DFT results

[SevenNet-l3i5+D3(BJ) (machine-learned potential)] arsenic selenide (space group P21/c, #14), two-dimensional (2D) nanosheet, 1-layer: formation energy from the elements = 0.03 eV/atom
[DFT (r2SCAN)] PtNiSi2 (space group Pmn21): formation energy from the elements = -0.57 eV/atom
[optB88-vdW] Ag4Cu4ZnCd3 (space group Pmm2) (remark: doubtful: it includes the strain energy of another functional's geometry): formation energy from the elements = 0.09 eV/atom
[LAK] Ge4Se3Te (space group Cmc21, #36) (remark: doubtful: it includes the strain energy of another functional's geometry): formation energy from the elements = -0.04 eV/atom
[DFT (LDA)] GaAlP2 (space group P3m1) (remark: doubtful: it includes the strain energy of another functional's geometry): formation energy from the elements = -0.52 eV/atom
[DFT (PBE)] ZrN (space group P63/mmc): formation energy from the elements = -1.92 eV/atom; vs experiment: ZrN (Fm-3m): formation enthalpy -87 kcal/mol (298 K)
[rev-vdW-DF2] GeSb2Se2Te2 (space group R3m, #160): formation energy from the elements = -0.15 eV/atom
[DFT (PBEsol)] TiNbC2 (space group R-3m, #166) (remark: doubtful: it includes the strain energy of another functional's geometry): formation energy from the elements = -0.81 eV/atom
[WC] In3GaSbP3 (space group R3m, #160): formation energy from the elements = -0.17 eV/atom
[TPSS] YCo4B (space group P6/mmm) (remark: doubtful: it includes the strain energy of another functional's geometry): formation energy from the elements = -0.28 eV/atom
[PBE+D3(BJ)] Sn7ZnO8 (space group Cm, #8), two-dimensional (2D) nanosheet, 1-layer: formation energy from the elements = -1.21 eV/atom
[DFT (PBEsol)] Sn3Si2Ge11 (space group Pm): formation energy from the elements = 0.06 eV/atom
[DFT (PBE)] WMoSi4 (space group C2/m, #12): formation energy from the elements = -0.42 eV/atom
[DFT (r2SCAN)] vacancy-ordered double perovskite potassium hexachlorotitanate: formation energy from the elements = -2.07 eV/atom; vs experiment: formation enthalpy -1747 kJ/mol, or -2.012 eV/atom
[DFT (PBE)] PbCdSeS (space group I-4m2, #119) (remark: doubtful: it includes the strain energy of another functional's geometry): formation energy from the elements = -0.51 eV/atom
[r2SCAN+D3(BJ)] InGaPAs (space group P3m1, #156) (remark: doubtful: it includes the strain energy of another functional's geometry): formation energy from the elements = -0.39 eV/atom